Computed values

rev-vdW-DF2 run on SnP2S6 (space group R3, No. 146) finished: D_calc = 3.05 g/cm³, decomposition energy (negative if stable) = -14 meV/atom
r2SCAN run on Tl2BiF5 (thallium bismuth fluoride) (space group Cmcm, No. 63) finished: volume = 19 Å³ per atom
r2SCAN run on Li3Ni3In2 intermetallic (space group I-42d, No. 122) finished: volume = 14 Å³ per atom
r2SCAN run on Mo2NH (space group Imma, No. 74) finished: bulk modulus = 308 GPa
HSE06 run on RbFeMo2O8 (rubidium iron molybdenum oxide) (space group P-3m1, No. 164) finished: volume = 18 Å³ per atom
HSE06 run on CdZnB2O5 (space group Pc, No. 7) finished: calculated smallest valence-to-conduction band separation at the same k-point = 4.26 eV
r2SCAN+rVV10 run on IrTe2I (space group P21/c, No. 14) finished: calculated E_gap = 0.8 eV
derived from diffusion Monte Carlo on cohesion (with LDA's fixed nodes, against r2SCAN+rVV10) run on antifluorite Ca2Si finished: decrease in E_coh on going to DMC = 0.37 eV per atom
r2SCAN run on RbZnAlF6 (space group Imma) finished: enthalpy of formation = -3.3 eV per atom
HSE06 run on TlCrSe2 (thallium chromium selenide) (space group R3m, No. 160) finished: calculated smallest valence-to-conduction band separation at the same k-point = 1.67 eV, D_calc = 7.26 g/cm³
r2SCAN+U+rVV10 run on MnSbF8 (space group C2/m, No. 12) finished: D_calc = 4.42 g/cm³
r2SCAN run on Lu2Pd2Pb intermetallic (space group P4/mbm, No. 127) finished: net magnetic moment μ = 0.0 μ_B/atom
r2SCAN+rVV10 run on LuAcCl6 (lutetium actinium chloride) (space group P-6, No. 174) finished: enthalpy of formation = -2.7 eV per atom
PBE force theorem, mean field run on VMnP (space group Pnma), transition: Néel finished: Néel temperature in the mean-field approximation (force theorem) = 672 K
r2SCAN run on CsLa2CuTe4 (cesium lanthanum copper telluride) (space group Cmcm, No. 63) finished: D_calc = 5.55 g/cm³, cohesive energy of the solid = 4.18 eV per atom
r2SCAN run on CuBeP (copper beryllium phosphide) (space group P4/nmm, No. 129), without spin polarization finished: shear modulus of elasticity = 62 GPa, modulus of elasticity = 160 GPa